First-principles data

Within HISS, an O vacancy near the interface of amorphous HfO2 on amorphous SiO2 (2.7 Å into the amorphous HfO2 from interface 1) (remark: one site in one model; shallow levels aren't counted; includes a wider rearrangement of the stack; a lower structure may be missing) is found to have a stable charge with the Fermi level at the VBM of amorphous HfO2 of 2 e and a stable charge with the Fermi level at the CBM of amorphous HfO2 of 0.00 e. H_i near the a-HfO2/a-Al2O3 interface (1.1 Å deep in the amorphous Al2O3 measured from interface #1, number of bonds: 1 to O for charge +1 e, 1 to Al and 1 to Hf for charge -1 e) was studied in TASK (remark: one site in one model; shallow levels aren't counted; its depth differs with its charge), where its stable charge with the Fermi level at the VBM of amorphous HfO2 equals 1 e and its stable charge with the Fermi level at the CBM of amorphous HfO2 equals -1 e.